DFT results

1. monoclinic Ba2Lu2O5 (barium lutetium oxide) [#12]: DD-RSH-CAM calculated energy gap 5.87 eV
2. (110)-oriented cubic Ti-Mn-Ru-Sn compound TiMnRuSn surface [#216], 8.7 Å slab: MVS (remark: doubtful) density of electronic states g(E) within roughly 0.2 eV on either side of the Fermi level 0.663 states/eV per atom, spin polarization P close to the Fermi level -10.64 %, largest atomic spin magnetic moment 3.871 μ_B
3. hexagonal Nb5Pt3O (niobium platinum oxide) [#193], neutral missing O atom, 36 atoms/cell: r²SCAN mean radial shift ⟨Δr⟩ of the defect's first neighbours (negative if inward) 0.013 Å, maximum host-atom displacement 0.081 Å
4. ZrCrB [P4/nmm], neutral Zr vacancy, 24-atom cell: LDA density of electronic states g(E) within roughly 0.4 eV on either side of the Fermi level 0.680 states/eV per atom, largest atomic spin magnetic moment 0.000 μ_B
5. (110)-oriented cubic Mg-Sc-Zn-In compound MgScZnIn surface [#216], 16.8 Å slab: r2SCAN+SOC calculated energy gap 0.00 eV
6. triclinic V9Se8 (vanadium selenide) [#1]: PBEsol lattice parameter a 6.616 Å, unit cell dimension b 6.645 Å, cell length c 6.662 Å, mass density 6.592 g/cm³, average nearest-neighbour interatomic distance 2.451 Å, mean separation ⟨d⟩ between selenium and its 5 closest neighbors 2.488 Å
7. triclinic Cd3Hg3S5Se [#1], neutral missing Cd atom (site 3 of 3), 36-atom cell, chemical potentials of the pure elements: WC (remark: doubtful: it includes the strain energy of another functional's geometry) energy of formation 3.61 eV
8. CsRbAg6Te4 [C2/m]: HISS electron band mass 0.65 m₀
9. tetragonal GeN8Y6Zn [#111], neutral Ge self-interstitial, 32-atom cell, chemical potentials of the pure elements: r²SCAN energy of formation -0.22 eV
10. monoclinic AlAsIn2PSb [#6]: HSE06 calculated energy gap 0.52 eV
11. cubic Sc-Hf-Ir-Co compound ScHfIrCo [#216]: PBEsol density of electronic states g(E) within roughly 0.4 eV on either side of the Fermi level 0.738 states/eV per atom
12. ordered GaTe0.5Se0.5, neutral missing Te atom in a sheet, 32 atoms/cell: LDA calculated largest eigenvalue gap in the neighborhood of the Fermi level 0.952 eV, calculated HOMO-LUMO gap 0.952 eV
13. hexagonal Hf3Zr3GaSb2 (hafnium zirconium gallium antimonide) [#189], (10-10) facet, 6.5 Å slab: PBEsol surface formation energy 1.83 J/m2
14. (100)-oriented tetragonal CoO6Sr2W surface, 8.3 Å slab: r²SCAN (remark: not the ground state) average nearest-neighbour interatomic distance 1.977 Å, film thickness t from the outermost nuclear positions 7.938 Å, shortest nearest-neighbor distance 1.780 Å
15. (010)-oriented monoclinic Ti-Mo compound Ti3Mo5 surface [#12], 6.7 Å slab: r2SCAN+D3(BJ)-ATM density of electronic states g(E) within roughly 0.2 eV on either side of the Fermi level 1.163 states/eV per atom
16. monoclinic HfSe3 (hafnium selenide) [#11], vanadium at the Hf position, 1 out of 8: HSE06+D3(BJ) total magnetic moment per cell 1.561 μ_B, largest atomic spin magnetic moment 1.680 μ_B
17. rhombohedral Hf2PSe2 [#166]: vdW-DF3-opt1 density of electronic states g(E) within roughly 0.4 eV on either side of the Fermi level 0.295 states/eV per atom
18. rhombohedral Pd3Se2 (palladium selenide) [#155]: PBEsol+DMFT largest long-lived d-shell local moment in the paramagnetic state 0.037 μ_B, largest instantaneous d-shell magnetic moment 0.825 μ_B, ratio of the quasiparticle effective mass to the band mass 1.078
19. Ag2Ga2SeTe3 [C2], P substituting for Te (site 2 of 2), 1 in 12: PBEsol energy of substitution 0.74 eV
20. orthorhombic CrISe [#59], two-dimensional crystal, 3 layers thick: PBEsol+DMFT largest long-lived d-shell local moment in the paramagnetic state 3.278 μ_B, largest instantaneous d-shell magnetic moment 3.474 μ_B
21. (110)-oriented tetragonal ordered Sr0.5Ca2.5Mg2 surface [#123], 8.4 Å slab: PBEsol density of electronic states g(E) within roughly 0.2 eV on either side of the Fermi level 1.054 states/eV per atom
22. cubic Zr-Nb-Mn compound ZrNbMn4 [#216], neutral antisite Mn on the Zr sublattice, 24-atom cell, chemical potentials of the pure elements: PBEsol energy of formation 0.95 eV
23. (110)-oriented tetragonal Fe-Rh-Al compound FeRh2Al3 surface [#123], 4.1 Å slab: r²SCAN density of electronic states g(E) within roughly 0.2 eV on either side of the Fermi level 0.453 states/eV per atom, spin polarization P close to the Fermi level -4.44 %, largest atomic spin magnetic moment 2.558 μ_B
24. orthorhombic NiVO4 (nickel vanadium oxide) [#74], Ta at the vanadium position, 1 out of 6: r²SCAN total magnetic moment per cell 6.004 μ_B, largest atomic spin magnetic moment 0.883 μ_B